First-principles data

Crystal & Symmetry & System & Method & Remark & Lowest Γ-point phonon frequency excluding acoustic modes (imaginary reported as negative) [cm^-1] \\
\hline
KHCl2 & R-3m, rhombohedral & - & HISS & - & -152.0 \\
cadmium aluminum boride (CdAl2B6) & P6/mmm, hexagonal & - & DFT-LDA & - & 167.3 \\
Bi2CN2O2 & P-3m1 & - & r2SCAN meta-GGA & - & 62.14 \\
TaRuFeIn & F-43m & - & N12 & - & 155.8 \\
HfTiMo2N2 & Pm & - & MACE-MPA-0 (machine-learned potential) & - & 85.67 \\
intermetallic FeCoGa & I4mm, tetragonal & - & SevenNet-0 (machine-learned potential) & doubtful: it relaxed to a cell whose proportions differ from the given one's by over 8% & 152.8 \\
dhcp Al & P63/mmc, hexagonal & under biaxial strain of +2.25% in the (0001) plane & GGA-PBEsol & - & 87.91 \\
C4H8I4Sn & P-421c & at 3 GPa & CHGNet 0.3.0+D3(BJ) (machine-learned potential) & - & -31.08 \\